DFT results

Task: estimate the r2SCAN ΔSCF on r2SCAN+rVV10 geometries result for an O atom (in C6H18N3O3Sn; bonded to O and C; accepting an H bond from O) of the adsorbed product of the step O-Sn(NMe2)3* + O3 → O-Sn(NMe2)2(NMeCH2-OOOH)* (earlier: Sn(NMe2)4 binds at O-H and loses NMe2 as HNMe2) on α-cristobalite SiO2(101) with 4.9 Q³ silanols/nm² (surface coverage 0.61 nm⁻²) (remark: not checked against measurements; the product may have lower forms; less sure, as electrons probably drifted into a level that the hole pulls down).
Answer: O 1s XPS chemical shift referenced to the O-bonded O atom of gas-phase O3 -2.47 eV and ΔBE_final-state(O 1s) relative to O bonded to O in O3(g) -1.94 eV

Q: What does DD-PBE0 on HSE06 geometries give for Si_N–O_i in beta-silicon nitride in P63/m, hexagonal (charge 0, spin 1/2, on the N site with 3 Si at a mean 1.74 Å, about C1 symmetry, nucleus: Si with 1 N at 2.07 Å and 1 Si at 2.27 Å, part of the defect and with the most spin) (remark: this charge is never the stable one)?
A: The ∫(ρ↑ − ρ↓) dV over the atom's Voronoi cell is 0.636 electrons.

Task: estimate the r2SCAN-D4//ωB97X-D3(BJ) result for the gas-phase dissociative ionization e⁻ + Si(NMe2) → Si + NMe2⁺ + 2 e⁻ (remark: not checked against measurements; a ground state's spin is unsure; the ion is taken intact, though it has a lower isomer).
Answer: thermochemical reaction threshold ΔE(0 K) 12.41 eV

Task: estimate the r²SCAN result for bulk SnO2 (P42/mnm) in which H substitutes for 3.12 mol% of the O (dopant density 1.7×10²¹ cm⁻³) (periodic charge-neutral doping, pristine r2SCAN lattice constants, SOC not included) (remark: not checked against measurements; the Fermi level is uncertain).
Answer: Fermi level relative to the conduction band minimum 1.056 eV

Task: estimate the rev-vdW-DF2//r2SCAN+rVV10 result for NF3 on a fluorinated monoclinic HfO2(001) slab with 7.6 F in bridging sites per nm² (associative (non-dissociative) adsorption at 0.95 nm⁻²) (remark: not checked against measurements; one of several forms of this termination; the surface is metastable, as it has a lower form; at best metastable, as a reacted form is lower in r2SCAN+rVV10).
Answer: E_ads (negative for stable adsorption) -0.35 eV

Task: estimate the dielectric-dependent r2SCAN hybrid on r2SCAN geometries result for the undissociated screw dislocation in cubic aluminum arsenide in F-43m, cubic (Burgers vector 1/2⟨110⟩, line along ⟨110⟩, core structure: glide set, reconstructed with a double period, dipole array with cores 20 Å apart) (remark: the same calculation in HSE06 missed its lab check).
Answer: E_HOMO − E_VBM(bulk), with bulk Eg = 2.35 eV 0.24 eV and lowest empty electronic level referenced to the bulk Ev (Eg,bulk = 2.35 eV) 1.99 eV

Q: What does RPBE give for cubic platinum in Fm-3m, cubic (under [110] uniaxial tensile stress) (remark: not checked against measurements; sensitive to the electronic smearing)?
A: The engineering strain corresponding to the ideal tensile strength is 3.4 %.

Q: What does PBEsol give for rutile-type TiO2 with 1 La and 1 Ta substituted on the Ti sublattice per 8-formula-unit cell (most stable configuration found, cell and ions fully relaxed, P1 symmetry, ideal rutile axes (a ≤ b)) (remark: not checked against measurements; the rutile cell is partly reconstructed; undoped rutile TiO2 comes out much too soft; includes local shifts around the defects)?
A: The average polar shift of Ti in the a direction is 0.104 angstrom, the mean polar displacement Δ_Ti along b is 0.104 angstrom and the mean Ti polar displacement ⟨uc⟩ is 0.049 angstrom.

Task: estimate the r2SCAN with HSE06 band edges result for B_O in α-gallium oxide (best-case growth conditions for incorporation, μ_B = -1.53 eV and μ_O = -3.34 eV with the elemental standard states as zero) (remark: a lower state may be missing; not checked against measurements).
Answer: E_form at the VBM (q = +1) 1.96 eV and E_form at the VBM (q = 0) 6.60 eV

Task: estimate the LAK on r2SCAN geometries result for an O atom (bonded to 2 In and 1 Ga; 3.85 Å from the defect) at an O vacancy holding one H (charge +1; as H on metal; the missing O was bonded to 2 Ga and 1 Zn; nearest metals Zn at 2.0 Å, Ga at 2.5 Å, Ga at 3.3 Å, In at 3.6 Å and In at 3.7 Å) in amorphous InGaZnO4 of low density (4.75 g/cm³) (remark: such values missed their lab check; a learned potential made the glass; includes a lasting rearrangement of the glass).
Answer: nuclear quadrupole coupling constant C_Q of ¹⁷O 4.16 MHz

Task: estimate the r²SCAN result for N at the Mo(110)/Ti(0001) coincidence interface (15:14 surface-cell matching with a 0.4° twist, titanium strained in plane by 1.4% and -0.6%, one interstitial solute per 1.05 nm² at its most stable site) (remark: not checked against measurements; an idealized interface, with no sites tried inside the Ti; the partner has distorted).
Answer: impurity segregation energy, bulk Mo interstitial site as zero (negative = exothermic segregation) -3.91 eV

Q: What does r2SCAN+rVV10//rev-vdW-DF2 give for an adlayer of NO on Al-terminated Al3Ti(110) (1.4 nm² cell) (remark: not checked against measurements; the surface itself rearranges)?
A: The coverage-averaged adsorption energy at 4.3/nm², per adsorbate, negative when stable is -2.89 eV.

Q: What does HSE06 on r2SCAN geometries give for an In atom (neighbours O at 2.09, 2.16 and 2.17 Å; nearest metal Zn at 3.15 Å; 2.15 Å from the defect) with the most spin in its sphere at an O vacancy holding one H (charge 0; as H on metal; the missing O was bonded to 2 Ga and 1 Zn; nearest metals Zn at 2.1 Å, In at 2.1 Å, In at 2.5 Å, Ga at 3.2 Å and Ga at 3.6 Å) in In-Ga-Zn oxide (amorphous, 2:3:1 metal atomic ratio) (remark: not checked against measurements; a learned potential made the glass; this method's Ga and In couplings were 30 to 70% too small in two measured radicals; the isotropic part lacks core polarization; this form is never the stable one in HSE06)?
A: The ¹¹⁵In isotropic hyperfine coupling constant is 6098 MHz, the principal hyperfine parameter Aii of ¹¹⁵In (smallest in magnitude) is 6008 MHz, the A_mid(¹¹⁵In) (hyperfine principal value of intermediate magnitude) is 6018 MHz and the ¹¹⁵In HFCC (largest-magnitude principal component) is 6268 MHz.

Q: What does r2SCAN ΔSCF on r2SCAN+rVV10 geometries give for a C atom (in C4H10AlO; bonded to 3 H and Al) of the adsorbed product of the step O-H* + AlMe2(OiPr) → O-AlMe(OiPr)* + CH4 on α-Al2O3 (0001) (hydroxylated, bridging OH: 15.3 nm⁻²) (surface coverage 0.73 nm⁻²) (remark: not checked against measurements; the product may have lower forms)?
A: The chemical shift of the carbon 1s binding energy relative to carbon bound to 3 H and Al in dimethylaluminium isopropoxide vapour is -2.09 eV, the initial-state part of the C 1s shift (relative to C bonded to 3 H and Al in gaseous AlMe2(OiPr)) is -1.23 eV and the final-state (screening) part of the C 1s shift (relative to C bonded to 3 H and Al in gaseous AlMe2(OiPr)) is -0.86 eV.

Task: estimate the PBEsol result for the band of the antisymmetric Ru-O stretch of O bonded to three Ru (8 modes per cell) on Ru(0001), with a quarter layer of O in hcp hollows (2×2) (cell area 1.0 nm²) (remark: such values missed their lab check in r2SCAN+rVV10).
Answer: intensity-weighted harmonic frequency ΣI_iω_i/ΣI_i 419 1/cm

Q: What does r2SCAN-D4//ωB97X-D3(BJ) give for the gas-phase reaction C6H5NH2 + cyclo[OSiH2OSiH2OSiH2OSiH2] → C6H5NHSiH2OSiH2OSiH2OSiH2OH (second reactant: a molecular model of a siloxane ring of four Si; surface modeled: silica) (remark: not checked against measurements)?
A: The activation enthalpy at 298 K relative to the separated reactants on the singlet surface is 119.4 kJ mol⁻¹.